DFT results

Within DFT-r2SCAN, Ge2RhY2 (P4/mbm) is found to have a ρλ along the worst axis of 22.2 ×10⁻¹⁶ Ω m².
CaO7Si2V (C2) was studied in r²SCAN+U shifted to the HSE06 gap, where its optical absorption edge at 1 μm⁻¹ (direct transitions only) equals 3.30 eV, its calculated optical absorption onset relative to E_g equals 0.24 eV, its optical absorption edge at 10 μm⁻¹ (direct transitions only) equals 3.32 eV, its α at 589 nm (direct transitions only) equals 0.00 per μm and its ideal solar cell efficiency η (thickness L = 0.5 μm, direct absorption) equals 1.4 %.
Within r²SCAN+rVV10, C14H18Cl2N2Pd (P-1) is found to have an energy separation between the two highest valence bands of 0.22 eV.
Within r²SCAN+rVV10, Au4Ba3Sr2Zn2 (P-3m1) is found to have an average QTAIM atomic volume of Ba of 28.2 Å3, an average QTAIM atomic volume of Sr of 34.7 Å3, an average QTAIM atomic volume of Au of 40.4 Å3 and an average QTAIM atomic volume of Zn of 21.2 Å3.